When BaSrRh₂N₂ (space group P-4m2, no. 115) is calculated with r2SCAN meta-GGA, the partial DOS of Ba 5d states at EF per eV and Ba atom is 0.18, the partial DOS of Sr 4d states at EF per eV and Sr atom is 0.16, the partial DOS of Rh 4d states at EF per eV and Rh atom is 0.55 and the partial DOS of N 2p states at EF per eV and N atom is 0.28.
When CsGa(SeO₃)₂ (space group C2/m, no. 12) is calculated with r2SCAN meta-GGA, the electron band mass is 4.20 m_0.